r2SCAN+D3(BJ) predicts that Sr2Ga3Ge in Pmm2 has a volume of 24.7 Å³/atom.